* Ca2GeIn2Sr (space group Cmcm, orthorhombic), (0 1 0) face, 17.5 Å thick: rev-vdW-DF2 mean density of states in a window of roughly ±0.2 eV centred on E_F 0.461 states/eV per atom
* MgIr2Zn6, (11-20) film, about 7 Å thick ({10-10} on the underlying hexagonal axes): HISS+SOC (remark: doubtful) mean density of states in a window of roughly ±0.2 eV centred on E_F 0.276 states/eV per atom